First-principles data

[PBE] AlBiLaO₆Sc (R3), uniaxial [1-100] strain of -2.4%: theoretical direct band gap = 2.688 eV
[HSEsol] MgScGaC2 (P-4m2) (remark: doubtful: the step to a band edge, which was taken from another method's bands, may not hold here): theoretical direct band gap = 1.195 eV
[r2SCAN0] KMgAs (P4/nmm), on the lattice of KMgSb: theoretical direct band gap = 2.365 eV
[TPSS] InSbS3 (R3m): theoretical direct band gap = 0.846 eV